Calculated properties

Formula  Case  Theory  Remark  Base-10 logarithm of the defect diffusivity in cm²/s at 100 °C in the +2 charge state  Base-10 logarithm of the defect diffusivity in cm²/s at 200 °C in the +2 charge state  Base-10 logarithm of the defect diffusivity in cm²/s at 300 °C in the +2 charge state  Base-10 logarithm of the defect diffusivity in cm²/s at 400 °C in the +2 charge state
an O vacancy in amorphous InGaZnO4  168-atom sample no. 1  DD-PBE0 + transition-state theory with r²SCAN prefactors  a learned potential made the glass; not checked against measurements; the highest saddle's energy is only estimated  -23.0  -18.4  -15.4  -13.3